DFT results

We ran transition-state theory on optB88-vdW//r²SCAN+rVV10 on (2,4-dimethylpentadienyl)(ethylcyclopentadienyl)ruthenium adsorbed on clean (0001) facet of Ru (1.01 nm² cell, gas at 10 Pa) (remark: not checked against measurements; crowded by its periodic images; the adsorbed molecule has a nearly broken bond) and found that its log10 of the equilibrium fractional coverage by the intact molecule, ignoring reactions (250 °C) is 0.0.

When H2 adsorbed on a full inhibitor layer of hexamethyldisilazane (bound by SiMe3(NHSiMe3) + H* → SiC3H9* + SiC3H11N; 0.7 per nm²) on model SiOCH: methylated a-SiO2, 2.8 Si-CH3 nm⁻², 1.4 OH nm⁻² (1.45 nm² cell, gas at 10 Pa) is calculated with transition-state theory on HSE06-D3(BJ)//r²SCAN+rVV10 (remark: r2SCAN+rVV10 missed its lab check on layers' densities and losses; one patch of a glass that a learned potential made; the slab may have a lower form), the log10 of the equilibrium fractional coverage by the intact molecule, ignoring reactions (250 °C) is -7.7.

When WCl5 adsorbed on a full inhibitor layer of aniline (bound by aniline + OH* → C6H6N* + H2O; 4.5 per nm²), less one molecule per cell, on amorphous Al2O3 surface bearing 7.2 OH groups per nm² (1.11 nm² cell, gas at 10 Pa) is calculated with transition-state theory on rev-vdW-DF2//r²SCAN+rVV10 (remark: not checked against measurements; one patch of a glass that a learned potential made; the slab has a lower form; with estimated vibrations), the log10 of the equilibrium fractional coverage by the intact molecule, ignoring reactions (400 °C) is -9.5.

We ran transition-state theory on optB88-vdW//r²SCAN+rVV10 on TiBr4 adsorbed on amorphous Si3N4 with 4.3 NH2 and 4.3 NH per nm² (1.16 nm² cell, gas at 10 Pa) (remark: not checked against measurements; includes a surface proton's move; one patch of a glass that a learned potential made; the slab has a lower form) and found that its log10 of the equilibrium fractional coverage by the intact molecule, ignoring reactions (250 °C) is 0.0.

We ran transition-state theory on optB88-vdW//r²SCAN+rVV10 on MoCl5 adsorbed on a full inhibitor layer of C6H6 (bound by C6H6 → C6H5* + ½ H2; 2.7 per nm²) on clean (110) facet of W (1.48 nm² cell, gas at 10 Pa) (remark: not checked against measurements; each molecule is taken to wait as the bound ion; it binds more strongly between the inhibitors; the adsorbed precursor is ionized, so this holds only at about one per cell; with estimated vibrations) and found that its log10 of the equilibrium fractional coverage by the intact molecule, ignoring reactions (400 °C) is -1.2.

We ran transition-state theory on rev-vdW-DF2//r²SCAN+rVV10 on HfCl4 adsorbed on a full inhibitor layer of (dimethylamino)trimethylsilane (bound by SiMe3(NMe2) + H* → SiC3H9* + C2H7N; 2.5 per nm²) on amorphous HfO2 with 6.7 OH per nm² (1.19 nm² cell, gas at 10 Pa) (remark: not checked against measurements; one patch of a glass that a learned potential made; with estimated vibrations) and found that its log10 of the equilibrium fractional coverage by the intact molecule, ignoring reactions (250 °C) is -7.2.

When MoCl5 adsorbed on a full inhibitor layer of acetylacetone (enol) (bound by Hacac → C5H7O2* + ½ H2; 3.3 per nm²) on bare Mo(110) (1.54 nm² cell, gas at 10 Pa) is calculated with transition-state theory on optB88-vdW//r²SCAN+rVV10 (remark: not checked against measurements; each molecule is taken to wait as the bound ion; the adsorbed precursor is ionized, so this holds only at about one per cell; with estimated vibrations), the log10 of the equilibrium fractional coverage by the intact molecule, ignoring reactions (400 °C) is -1.1.

When tricarbonyl(trimethylenemethane)ruthenium adsorbed on a full inhibitor layer of acetylacetone (enol) (bound by Hacac → C5H7O2* + ½ H2; 3.4 per nm²), less one molecule per cell, on TiN (100), bare (1.78 nm² cell, gas at 10 Pa) is calculated with transition-state theory on rev-vdW-DF2//r²SCAN+rVV10 (remark: not checked against measurements; its electronic state is in doubt; with estimated vibrations), the log10 of the equilibrium fractional coverage by the intact molecule, ignoring reactions (250 °C) is -11.4.

We ran transition-state theory on r²SCAN+rVV10 on tricarbonyl(2,3-dimethylbutadiene)ruthenium adsorbed on a full inhibitor layer of butanethiol (bound by BuSH → C4H9S* + ½ H2; 6.1 per nm²) on clean (111) facet of Cu (1.48 nm² cell, gas at 10 Pa) (remark: not checked against measurements; with estimated vibrations) and found that its log10 of the equilibrium fractional coverage by the intact molecule, ignoring reactions (250 °C) is -11.5.